{"formula": "H-terminated Ge(111) (one H per surface Ge atom)", "case": "etch step (*Ge)SiH2F + HF(g) → *GeH + SiH2F2(g) (HF breaking the last Si-Ge back bond), cell area 1.25 nm²", "xc": "r2SCAN+rVV10", "newly formed Ge–H bond distance in the product state [Å]": 1.54}